CaPbS$_{2}$ in I4$_{1}$/amd | r2SCAN | mean atomic volume 25.0 Å3/atom